{"formula": "Na5Cr(PO4)2F2", "sg": "P-3", "xc": "r2SCAN+U", "remark": "the magnetic order is undecided", "largest atomic magnetic moment [μ_B]": 2.41, "net magnetization [T]": 0.16}